[DFT-HSE06] AgCuZn2 (I-4m2): calculated band-gap energy = 0.00 eV
[vdW-DF-cx] PdAlO2 (R-3m): DOS near EF (about ±0.4 eV) = 0.174 states/eV per atom
[HSE06+D3] Br2ICl (C2/m), -3% biaxial strain in the (001) plane: softest optical mode frequency at q = 0 (negative if unstable) = -70.72 cm-1
[DFT-r2SCAN] Ca4AsS2Cl (I4/mmm): E_form = -2.18 eV atom⁻¹